Computed values

| Crystal | System | Method | Remark | Result |
|---|---|---|---|---|
| α-cristobalite SiO2(101) with 4.9 single silanols per nm² | reaction O-Ta(NMe2)4* + O3 → O-Ta(NMe2)3(NMeCH2-OOOH)* (oxidant's insertion; following O-H* + Ta(NMe2)5 → O-Ta(NMe2)4* + HNMe2; the grafted Ta is bonded to one O of the surface), 1.63 nm² cell | r2SCAN+rVV10 | not checked against measurements; a higher saddle may lie on the way; a spin crossing wasn't calculated; one determinant describes ozone poorly | saddle-point energy relative to the separated reactants -1.18 eV; barrier for the back reaction out of an intermediate 1.44 eV |
| amorphous ZnSnO3 | reaction Sn-O + NH3 → Sn-NH2 + H-O of one molecule with one Sn-O bond, at one 2.06 Å bond picked as typical, with the attacked Sn bonded to 6 O, and the leaving O to 2 Zn and 2 Sn at angles of 91°, 98° and 104° to the bond | PBE0-D3(BJ) on r2SCAN+rVV10 geometries | barely checked against measurements; a learned potential made the glass; other bonds change too; probably about 0.2 eV too low, to judge by coupled cluster on molecules; the search is unsure in glasses with a metal; the attacked bond doesn't fully break; includes a lasting rearrangement of the glass | E(TS) − E(free molecule) − E(empty glass) 2.01 eV |
| amorphous Si2N2O | reaction Si-N + H2S → Si-SH + H-N of one molecule with one Si-N bond, at one 1.75 Å bond picked as typical, with the attacked Si bonded to 1 O and 3 N, and the leaving N to 3 Si at angles of 87° and 134° to the bond | r2SCAN+rVV10 | barely checked against measurements; a learned potential made the glass; probably about 0.2 eV too low, to judge by coupled cluster on molecules; the attacked bond doesn't fully break | E(TS) − E(free molecule) − E(empty glass) 3.75 eV; ΔE‡ relative to the molecule's lowest minimum beside the bond 3.71 eV |
| amorphous Si40O70 (SiOₓ, x = 1.75) | reaction Si-Si + H2 → Si-H + H-Si of one molecule with one Si-Si bond, average of 2 typical bonds | r2SCAN on r2SCAN+rVV10 geometries | barely checked against measurements; the glass is a bond-switching model; probably about 0.2 eV too low, to judge by coupled cluster on molecules; many such bonds gave no path | E(TS) − E(free molecule) − E(empty glass) 2.57 eV; ΔE‡ relative to the molecule's lowest minimum beside the bond 2.58 eV |
| amorphous-phase GeS2 | reaction S-S + HCl → S-Cl + H-S of one molecule with one S-S bond, lowest value found among bonds of this type | PBE0-D3(BJ) on r2SCAN+rVV10 geometries | barely checked against measurements; a learned potential made the glass; probably about 0.2 eV too low, to judge by coupled cluster on molecules; the molecule may have easier ways to react; a higher saddle may lie on the way | E(TS) − E(free molecule) − E(empty glass) 1.23 eV |
| amorphous SiOCN with 11% H (modelled as Si40O40N18C10H14) | reaction Si-O + H2S → Si-SH + H-O of one molecule with one Si-O bond, mean over 3 typical bonds | PBE0-D3(BJ) on r2SCAN+rVV10 geometries | barely checked against measurements; the glass is a bond-switching model; probably about 0.2 eV too low, to judge by coupled cluster on molecules; at some sites the attacked bond doesn't fully break | E(TS) − E(free molecule) − E(empty glass) 2.44 eV; ΔE‡ relative to the molecule's lowest minimum beside the bond 2.49 eV |
| NH2/NH-terminated β-Si3N4(0001) (6.0 NH2/nm², 6.0 NH/nm²) | etch step (*N)2(*NH)SiH + HCl(g) → (*N)2(*NH)SiCl + H2(g) (HCl replacing H), 1.50 nm² supercell | HSE06-D3(BJ)//r2SCAN+rVV10 with a ωB97M-V cluster correction | r2SCAN+rVV10 missed its lab check on barriers; a higher saddle may lie on the way | relative TS energy (separated reactants = 0) 0.95 eV; reverse activation barrier with respect to the adsorbed final state 2.04 eV |
| hydrogenated amorphous silicon, with 10% H (modelled as H12Si108) | reaction Si-Si + CH3OH → Si-OCH3 + H-Si of one molecule with one Si-Si bond, at one 2.29 Å bond picked as typical, with the attacked Si bonded to 2 H and 2 Si, and the leaving Si to 4 Si at angles of 101°, 103° and 132° to the bond | r2SCAN+rVV10 | barely checked against measurements; a learned potential made the glass; other bonds change too; some cells of the glass have a lower form; probably about 0.2 eV too low, to judge by coupled cluster on molecules; the highest of 2 saddles; the attacked bond doesn't fully break; a higher saddle may lie on the way | E(TS) − E(free molecule) − E(empty glass) 2.63 eV |
| amorphous-phase HfSiO4 | reaction Si-O + HBr → Si-Br + H-O of one molecule with one Si-O bond, one scissile bond (1.61 Å, chosen for a low TS), attacked Si center bound to 4 O, leaving-group O to 1 Si and 1 Hf at 109° to the scissile bond | PBE0-D3(BJ) on r2SCAN+rVV10 geometries | barely checked against measurements; a learned potential made the glass; other bonds change too; probably about 0.2 eV too low, to judge by coupled cluster on molecules; the search is unsure in glasses with a metal; the attacked bond doesn't fully break; a higher saddle may lie on the way | E(TS) − E(free molecule) − E(empty glass) 0.26 eV |
| non-crystalline SiCN hydrogenated to 21 at.% H (cell formula Si46N32C26H28) | reaction Si-H + H2 → Si-H + H2 of one molecule with one Si-H bond, cleavage of one 1.47 Å bond chosen for a low-lying transition state, between an attacked Si bonded to 1 H, 2 N and 1 C and a leaving H bonded to 1 Si | r2SCAN+rVV10 | barely checked against measurements; the glass is a bond-switching model; this glass's gap and easiest reactions may be those of defects; probably about 0.2 eV too low, to judge by coupled cluster on molecules; the highest of 2 saddles; the H passes by way of another atom | E(TS) − E(free molecule) − E(empty glass) 2.20 eV; ΔE‡ relative to the molecule's lowest minimum beside the bond 1.33 eV |